a shorted capacitor of tetragonal (P4mm) PbZr0.5Ti0.5O3 (001) between Rh-ended RhAl(001) electrodes, 16 cation planes thick, ending in (Zr,Ti)O2 below and PbO above, ordered alloy, CsCl-type RhAl strained to fit the film, abrupt single-domain model, polarized away from the top interface by PBEsol on r2SCAN+rVV10 geometries (remark: not checked against measurements; the electrode is strained by up to 5.2%; a band edge is near the Fermi level in r2SCAN+rVV10, so carriers may spill into the film) -> out-of-plane electric field Ez inside the film (negative if antiparallel to P) -4.8 MV/cm
clean InP(110) surface, surface In atom (bonded to 3 P, and to S of the adsorbate; 0.5 Å below the adsorbate-free surface's top heavy atom) beside intact adsorbed H2S, adsorption density 0.68 nm⁻² by r2SCAN ΔSCF on r2SCAN+rVV10 geometries (remark: its lab check passed, but had no case like this) -> EB(In 3d5/2) − EB(substrate In 3d5/2) 0.08 eV, In 3d5/2 BE shift from the substrate line (initial-state part only) -0.11 eV, final-state component of the In 3d5/2 CLS (referenced to the substrate line) 0.19 eV